Simulation summary

HSE run on SiO2/Si(001), added In atom (bonded to 1 H at 1.98 Å and 3 Si at 2.50 to 2.53 Å; 3.9 Å into the Si from the interface) at In on Si's site with added H (charge 0; 3.2 Å into the Si from the interface) in a stack (remark: one small model of the interface) finished: intrinsic-atomic-orbital (IAO) charge of In (ground state) = 0.12 e
PBEsol + Landauer transport run on Ti impurity in a Σ3 [1-10](112) symmetric tilt boundary of FCC Ir, solute in place of Ir, solute density per area 1.38 nm⁻² (remark: the same calculation in r2SCAN missed its lab check on pure metals' clean boundaries; the solute hardly binds there; the solute's site lies off the boundary plane; may not be converged) finished: specific resistance added to the clean boundary's = 0.082 fΩ m², specific resistance = 0.644 fΩ m², mean electron reflection probability = 56.4 %, Landauer conductance per area = 0.8763 ×10¹⁵ S/m²
r²SCAN run on Cd1 S1 [P6_3mc], wurtzite-type, sheared along [2-1-10] on (0001) with the remaining stresses relaxed to zero finished: volume change (at 21% shear strain) = -2.2 %, volume change (at 24.5% shear strain) = -3.1 %, volume change (at 28% shear strain) = -4.2 %, volume change (at 29.8% shear strain) = -4.8 %, volume change (at 31.5% shear strain) = -5.4 %
r2SCAN+rVV10 run on Nb/1H-MoTe2 free-standing monolayer with one Te2 double vacancy, both Te atoms of a column removed (one Nb atom), at the transition state for crossing the sheet finished: deformation energy of the sheet = 3.07 eV
PBE0-D3(BJ)//ωB97X-D3(BJ) run on intermediate species in the vapor-phase ligand exchange of Ta(CH3O)5 with SiH2Cl2 producing Ta(CH3O)4Cl and SiH2ClOCH3, spin multiplicity 1, containing both the breaking and the forming bonds (remark: not checked against measurements) finished: enthalpy at 298 K relative to the separated reactants = -40.8 kJ/mol
ωB97M-V/SMD//B3LYP-D4 run on second transition state in the aqueous cleavage of the Si-O bond of Si(OH)2-O in the ring Si(OH)2O(SiH2O) (a cluster model of strained SiO2) by HF with H3PO4, 3 further explicit waters, etchant at 1 mol/L, its parts already together, associative path; at this point: Si-O breaks and H transfer finished: Si-O Wiberg bond order (bond to the leaving group) = 0.35, intrinsic atomic orbital charge on the central Si = 1.92 e, intrinsic atomic orbital charge on the leaving O = -0.97 e
r2SCAN on HSE06 geometries run on β-Ga2O3 [C2/m], Si on Ga's site next to Ti on Ga's site, charge +1, spin 1/2, on the Ga site with 4 O at a mean 1.84 Å and the Ga site with 6 O at a mean 2.00 Å, about Cs symmetry, nucleus: Ti with 6 O at 1.96 to 2.14 Å, part of the defect and with the most spin (remark: transition-metal guests' couplings missed their lab check; much of the isotropic part may be the PAW potential's error; the orbital term is left out, and may be large; in a test radical the isotropic part was over 25% off the all-electron value) finished: isotropic ⁴⁷Ti hyperfine coupling a = 18.6 MHz
r²SCAN run on B2 Hf1 [P6/mmm], migration of the manganese interstitial finished: Bader charge of Mn (at the transition state) = -0.18 e, magnetic moment of Mn (at the transition state) = 0.72 μB, relaxation volume (at the transition state) = 18.5 Å³, shortest Mn-B distance (at the transition state) = 1.91 Å, shortest Mn-Hf distance (at the transition state) = 1.98 Å
one-shot HSE06 on r2SCAN+rVV10 orbitals and geometries run on a free-standing (100) film of 6 cation layers cut from non-polar orthorhombic (Pbcn) ZrO2, indexed on a 5.0 × 5.6 × 5.2 Å cell, with 1 HF taken up on each face per 29 Å² cell (remark: not checked against measurements; the Pbcn crystal isn't quite a minimum; the bare film is only metastable) finished: energy change from the bare film (per HF taken up, negative if favorable) = -2.608 eV
r2SCAN+rVV10 run on α-cristobalite SiO2(101) with 4.9 single silanols per nm², etch step (*O)2(*S)SiF + H(g) → (*O)2SiHF + *S• (H• breaking the Si-S back bond, from the Si side; S in place of one of the site's O neighbours), 1.63 nm² cell finished: zero-point correction to the activation barrier (from the adsorbed state) = 0.15 eV, zero-point correction to the transition-state energy (relative to the separated reactants) = 0.17 eV, zero-point correction to the adsorption energy before reaction = 0.02 eV, zero-point correction to the reaction energy (from the separated reactants to the product) = 0.19 eV
RPBE on r2SCAN geometries run on clean Si(100)-p(2×2) asymmetric-dimer surface after addition of 10.2 Cl/nm², one impact of a neutral 15 eV Ar atom, normal-incidence trajectory aimed 0.1 Å off the highest atom (Cl), 0.10 Å from Cl at height 1.0 Å above the top and 1.68 Å from top-level Si, slab at 0 K, at the moment the force on the projectile is greatest (remark: not checked against measurements; one trajectory, not a mean) finished: potential energy (relative to the slab at rest and the projectile far away) = 7.50 eV
HSE06 ΔSCF run on amorphous SiO2 with an amorphous HfO2 overlayer, Si atom (bonded to 1 H at 1.47 Å and 3 O at 1.60 to 1.64 Å; bonded to the added H; 1.3 Å into the amorphous SiO2 from the interface) at an O vacancy with added 2 H (charge 0; 0.6 Å into the amorphous HfO2 from the interface) in a stack (remark: atoms' shifts narrowly missed their lab check; one small model of the interface; includes a wider rearrangement of the stack; the frozen core made Si's shifts 12% too large in test molecules) finished: core-level Si 2p binding-energy shift (relative to the same atom without the defect) = 0.10 eV